| formula | space group | system | method | calculated minimum direct energy gap [eV] |
|---|---|---|---|---|
| monoclinic yttrium molybdenum nitride (YMoN$_{3}$) | C2/c | (001) surface, 8.6 Å slab | HISS+SOC | 2.773 |